Simulation summary

Crystal	Symmetry	System	Functional	Remark	Phonon mean free path (MFP) at which cumulative κ reaches 50% of the total [nm]
ZnInGaO4	No. 160	Sc-on-Ga substitution (ScGa), BTE-RTA at 300 K, ordered configuration, neutral defect density 1 × 10^20 cm^-3	PBEsol (partly with r2SCAN force constants) + T-matrix and Boltzmann transport	the same calculation in r2SCAN missed its lab check; the real, disordered material conducts heat much less well	150